LDA run on cubic K2VBr6 in Fm-3m finished: DOS near EF (about ±0.2 eV) = 0.694 states/eV per atom, spin polarization near EF = 100 %, largest atomic spin magnetic moment = 1.029 Bohr magnetons